Simulation summary

intermetallic Co5Al6 (Immm) / PET-OMat-S (machine-learned potential) / lowest optical phonon at the zone centre (negative if imaginary) 147.3 cm⁻¹
C10H6O6 (C2/c), pressure: 1 GPa / r²SCAN+D3(BJ) / lowest optical phonon at the zone centre (negative if imaginary) 61.35 cm⁻¹
intermetallic Cu3Ag (Pmmn) / MACE-MPA-0 (machine-learned potential) / lowest optical phonon at the zone centre (negative if imaginary) 77.42 cm⁻¹
Mg4HfAg5 (P4/mmm) / PET-OMat-S (machine-learned potential) / lowest optical phonon at the zone centre (negative if imaginary) 43.85 cm⁻¹